[HSE06 on r2SCAN+rVV10 geometries] (111) slab in vacuum with 4 cation layers cleaved from bulk cubic ZrO2 (space group P-43m), bare, held to its symmetry (remark: not checked against measurements; keeps its phase only while its symmetry is held; the k-mesh can miss a band edge): ionisation potential referenced to the higher of the two faces' vacuum levels = 7.73 eV, ionisation energy I measured to the lower of the slab's two vacuum levels = 7.67 eV, electron affinity of the surface with the higher vacuum level = 2.43 eV, χ (surface with lower E_vac) = 2.38 eV, calculated E_gap (counting any surface states) = 5.3 eV
[r2SCAN+rVV10] free-standing Hf0.5Zr0.5O2 slab (parent phase: monoclinic P21/c, orientation: (100), cation layers: 6), Hf and Zr in alternate planes, with 2 × (O added as a peroxide) on each face per 27 Å² cell (remark: not checked against measurements; the k-mesh can miss a band edge): ionisation energy (mean of both faces) = 7.95 eV, average electron affinity (EA) of the top and bottom surfaces = 4.80 eV, calculated E_gap (counting any surface states) = 3.1 eV